Simulation summary

otherwise adsorbate-free Si(001)-(2×1), reaction SH* → S* + H* (decomposition of an adsorbed fragment; the group's H moves to a surface Si atom that is two bonds from its site, and its S atom bonds to a surface Si atom that is two bonds from its site) at the two atoms of one dimer (Si-SH and Si-H), 2.36 nm² cell
functional: r2SCAN+rVV10
remark: this method missed its lab check on barriers; a spin crossing wasn't calculated; its electronic state is in doubt
reverse barrier: 1.11 eV